Simulation summary

the orthorhombic zinc silicon nitride(100) surface (Pna2_1, #33) (thickness t = 7.9 Å) was studied in DFT (PBEsol), where its average nearest-neighbor distance equals 1.747 Å, its height difference between the highest and lowest nuclei in the film equals 6.359 Å and its shortest interatomic distance equals 1.646 Å.
the copper diselenide(100) surface (Pnnm, #58) (thickness t = 7.5 Å) was studied in PBE+D3(BJ) (remark: doubtful: it includes the strain energy of another functional's geometry), where its specific surface energy equals 0.77 J/m2.
Within HSE03, a neutral Cl-site vacancy in H4FeO2Cl2 (C2/m, #12) (36-site supercell) (remark: doubtful) is found to have a calculated largest Eg near the Fermi energy of 1.486 eV.
Within DFT (PBE), the sodium tantalate(100) surface (Cmcm, #63) (thickness t = 3.6 Å) is found to have a specific surface energy of 0.37 J/m2.
Within DFT (PBEsol), the zincblende indium phosphide(110) surface (thickness t = 10.5 Å) (remark: doubtful: it includes the strain energy of another functional's geometry) is found to have a specific surface energy of 0.69 J/m2. In the lab, the (110) surface of InP (F-43m) shows a surface energy of 0.86 J/m² ((110) face, fracture surface energy).
CaF2-type nickel disilicide was studied in rSCAN, where its electronic DOS in a window of about ±0.4 eV centered on the Fermi energy equals 0.262 states/eV per atom.
the MnP-type nickel monosilicide(001) surface (Pnma, #62) (thickness t = 8.4 Å) was studied in DFT (PBE), where its specific surface energy equals 1.89 J/m2.
A neutral Zn vacancy in Zn2SiO4 (I-42d) (28-atom cell, from the pure elements) was studied in SevenNet-l3i5 (machine-learned potential), where its defect formation energy equals 6.33 eV.